Computed values

compound & case & theory & remark & log_10 k(300 °C) for barrier crossing by the adsorbed reactant (k in s⁻¹) & log_10 k(400 °C) for barrier crossing by the adsorbed reactant (k in s⁻¹) \\
\hline
(101) surface of α-cristobalite SiO2 with 4.9 Q³ silanols per nm² & reaction O-InEt2* + NH3 → O-InEt(NH2)* + C2H6 (co-reactant's ligand exchange; following O-H* + InEt3 → O-InEt2* + C2H6; the grafted In is bonded to one O and one OH of the surface), lateral cell size 1.63 nm² & transition-state theory on HSE06-D3(BJ)//r2SCAN+rVV10 with a CCSD(T) cluster correction & r2SCAN+rVV10 missed its lab check on barriers; a lower path may exist & 2.1 & 3.7 \\